Calculated properties

Task: estimate the MACE-MPA-0 (machine-learned potential) result for a neutral vacant Ti site (VTi) (site 2 of 3) in TiCu$_2$Al (space group P4mm, no. 99) (48-atom simulation cell, with respect to the elemental phases).
Answer: formation energy E$_f$ 2.3 eV